HISS run on oxygen interstitial near the heterointerface of an amorphous HfO2 film on amorphous In2O3, 5.0 Å from interface 2 in a-In2O3, coordinated by 2 In and 1 O in the +2 charge state and by 3 In in the -2 charge state (remark: one site in one model; shallow levels aren't counted; includes a wider rearrangement of the stack; the defect moves or rebonds away from this site; its depth differs with its charge) finished: stable charge with the Fermi level at the VBM of amorphous In2O3 = 2 e, stable charge with the Fermi level at the CBM of amorphous In2O3 = -2 e
r2SCAN+rVV10 run on parallel bilayer of GaSe-type AlS on PtS2 midway between AbC AbbA and AbC BccB stacking, stacking sequence read from the bottom up, capital letters denote anions, lattice-matched by strain (remark: not checked against measurements) finished: energy relative to AbC AbbA stacking = 14.10 meV per unit cell, interlayer spacing between the facing atomic planes = 3.249 Å, electrostatic potential step (vacuum above minus below) = 149.9 mV
r2SCAN with a full core hole run on amorphous In-Ga oxide (In:Ga = 3:1), O atom (of those within 4 Å) whose 1s level changes most at an O vacancy (charge 0) (remark: such values missed their lab check; a learned potential made the glass; some sites may ionize in a larger cell; some sites aren't minima in HSE06; some sites include a lasting rearrangement of the glass) finished: shift of the onset of the O K-edge absorption (relative to the same atom without the defect, mean over the 10 sites where it's bonded to 2 In and 1 Ga) = -0.31 eV, shift of the onset of the O K-edge absorption (relative to the same atom without the defect, mean over the 3 sites where it's bonded to 2 In and 2 Ga) = -0.51 eV, shift of the onset of the O K-edge absorption (relative to the same atom without the defect, mean over the 3 sites where it's bonded to 3 In and 1 Ga) = -0.07 eV, shift of the onset of the O K-edge absorption (relative to the same atom without the defect, mean over the 5 sites where it's bonded to 4 In) = -0.40 eV, shift of the onset of the O K-edge absorption (relative to the same atom without the defect, mean over the 3 sites where it's bonded to 1 In and 2 Ga) = -0.14 eV
LC-ωPBE-D3(BJ)/SMD//B3LYP-D4 with no outer waters and a literature proton hydration energy run on the aqueous equilibrium [Mn(C2H5O7P2)(H2O)4]⁻ ⇌ [Mn(C2H4O7P2)(H2O)4]²⁻ + H⁺, ligand, in any protonation state: 1-hydroxyethane-1,1-diphosphonate (remark: the same calculation in ωB97M-V/SMD missed its lab check; the method's mean absolute error on like measurements is 4.1 log units) finished: pKa at 25 °C = 10.8
r2SCAN run on germanium telluride (space group R3m, No. 160), polar rhombohedral phase, (0001)[-12-10] shear, remaining stresses relaxed (remark: past the peak, where the crystal may have given way) finished: strain energy (at 6.1% shear strain) = 5.1 meV/atom
PBEsol run on vacancy-compensated Pr-doped ZrO2 (monoclinic, P21/c) with 18.8% Pr on cation sites and 4.69% vacancies on O sites, zero external stress, random alloy modelled by one Zr26Pr6O61 SQS (remark: not checked against measurements) finished: mean optical permittivity = 5.09
DD-PBE0 on HSE06 geometries run on sapphire (alumina), Ta incorporated on the Al sublattice, charge -1, spin 3/2, about C3 symmetry, nucleus: O with 3 Al at 1.79 to 1.92 Å and 1 Ta at 2.11 Å, 2.11 Å from the atom with the most spin, mean of 3 alike finished: isotropic ¹⁷O hyperfine coupling a = 0.48 MHz, axial ¹⁷O hyperfine coupling b (A∥ = a + 2b) = 2.03 MHz, quadrupole coupling eQVzz/h of ¹⁷O = 2.19 MHz, net spin on the atom (in its Voronoi cell) = 0.134 electrons
rev-vdW-DF2//r2SCAN+rVV10 run on initially adsorbate-free hexagonal La2O3(0001) bearing 7.5 adsorbed HCl per nm², reaction HCl(g) → HCl(surface, split or whole), surface unit cell of 1.20 nm² (remark: not checked against measurements; a rebuilt layer, which a real surface needn't reach) finished: mean reaction energy (from zero up to this coverage) = -2.01 eV, mean reaction energy (from 5.8 per nm² up to this coverage) = -2.10 eV
r2SCAN with half a core hole run on amorphous indium gallium zinc oxide with an atomic ratio of In:Ga:Zn = 3:1:1, O atom (of a hydroxyl; neighbours Zn at 1.98 Å (which has 4 O), In at 2.10 Å (5 O); H at 0.973 Å; 0.97 Å from the defect) at interstitial H (charge +1; as a hydroxyl; nearest metals Zn at 2.4 Å, In at 2.6 Å, In at 2.7 Å, In at 2.8 Å and In at 3.4 Å) (remark: such values missed their lab check; a learned potential made the glass) finished: shift of the onset of the O K-edge absorption (relative to the same atom without the defect) = 2.46 eV, shift of the centroid of the O K-edge absorption (relative to the same atom without the defect) = 1.32 eV
LDA run on wurtzite Al0.67Sc0.33N with Mg on 2.08% of the cation sites and Si on 2.08% of the cation sites, stress-free, one quasi-random Al30Sc16SiMgN48 cell, single domain (remark: not checked against measurements) finished: elastic constant C11 = 308 GPa, elastic constant C12 = 157 GPa, elastic constant C13 = 140 GPa, elastic constant C33 = 186 GPa, elastic constant C44 = 100 GPa
RPBE//r2SCAN+rVV10 run on tetragonal SrTiO3(001) with SrO termination, initially bare, after uptake of 5.0 HCl/nm², removal of one surface atom as H2O(g), surface unit cell of 1.21 nm² (remark: not checked against measurements; a rebuilt layer, which a real surface needn't reach; an upper bound) finished: removal energy (at the easiest site found, with any ligands taken from the surface) = 1.17 eV
RPBE ΔSCF on r2SCAN+rVV10 geometries run on Ru(0001) surface with a monolayer of hydrogen adsorbed at fcc hollow sites, Si atom (in a molecule with no bond to the surface; bonded to 2 N and 2 C) of intact adsorbed SiMe2(NMe2)2, θ = 0.99 nm⁻² (remark: not checked against measurements; at best metastable, as a reacted form is lower; the hole is probably overscreened in this small cell) finished: core-level Si 2p3/2 binding-energy shift (relative to Si bonded to 2 N and 2 C in gaseous SiMe2(NMe2)2, after adding the adsorbate-free surface's work function) = -0.31 eV